First-principles data

Task: estimate the r2SCAN meta-GGA result for EuMgAlO4 (europium magnesium aluminum oxide) (space group R3m, #160).
Answer: ΔEf -3.07 eV/atom

Q: What does r2SCAN meta-GGA give for MAB phase AlB2Mo2 (space group Cmmm, #65)?
A: The ΔEf is -0.48 eV/atom.

Task: estimate the r2SCAN meta-GGA result for NaSnS2 (sodium tin sulfide) (space group R-3m, #166).
Answer: ΔEf -0.81 eV/atom

Q: What does r2SCAN+rVV10 give for MnS4Sb2 (space group Ibam, #72)?
A: The ΔEf is -0.45 eV/atom.

Task: estimate the DFT (PBE) result for ThOF2 (space group P21/c).
Answer: ΔEf -3.97 eV/atom
When ThOF2 (phase not stated) is measured, the formation enthalpy is -398.8 kcal/mol.

Q: What does r2SCAN+rVV10 give for FIPd (space group Pc, #7)?
A: The ΔEf is -0.78 eV/atom.

Q: What does r2SCAN meta-GGA give for the Sr-Zn-Ga compound Sr5Zn4Ga6 (space group P-3m1, #164)?
A: The ΔEf is -0.44 eV/atom.

Task: estimate the rev-vdW-DF2 result for INbSe (space group F-43m, #216).
Answer: ΔEf -0.77 eV/atom